Simulation summary

Within HISS, Co3Ag3Sn2 [P-4m2] is found to have a magnetic moment of 0.68 μ_B/atom.
Hf4Pt4InGaSb2 [I-4, #82] was studied in r2SCAN meta-GGA, where its volume per atom equals 20.8 Å3/atom.
RuGaCl6 [R-3, #148] was studied in HSE03, where its calculated energy band gap equals 1.37 eV.
PbZn2SeTe2 [P3m1, #156] was studied in LC-ωPBE, where its calculated energy band gap equals 5.36 eV.
Within DFT (PBEsol), Ag2CuGa2 [I4mm] is found to have a volume per atom of 15.4 Å3/atom.
CaZnAsI [R-3m, #166] (+5.4% [1-100]/[0001] shear strain) was studied in rev-vdW-DF2, where its electron effective mass equals 0.12 m_0.
Within r2SCAN meta-GGA, Ca2IrBiO6 [R-3, #148] is found to have a Debye temperature derived from elastic moduli of 374.7 K.
Within SCAN, Mg5PdIn2 [I4/mmm] (+0.5% biaxial strain in the (001) plane) (remark: doubtful) is found to have a DOS near EF (about ±0.2 eV) of 0.312 states/eV per atom.